1. the reaction RhI2* → RhI* + I* on Al/Rh-terminated RhAl(110): RPBE//rev-vdW-DF2 reaction barrier measured from the adsorbed reactant 0.53 eV
2. adsorbed RuO<sub>4</sub> on an unsupported MoS<sub>2</sub> monolayer, coverage 0.72 per nm², intact: ωB97M-V//r²SCAN+rVV10 (remark: not checked against measurements) binding energy to the surface (negative if bound) -0.39 eV